DFT results

When intermetallic TiIr2Zn (Fm-3m, no. 225) is calculated with Meep, on r²SCAN, the contrast of the mask's dense lines is 92.1 % and the mask's difference in best focus between two pitches is 11.2 nm.
When PbInTeI (R3m) (start: r²SCAN) is calculated with G0W0@r²SCAN, the least direct gap by G0W0 from r2SCAN is 1.01 eV and the excess of the least direct gap over the band gap by G0W0 from r2SCAN is 0.05 eV.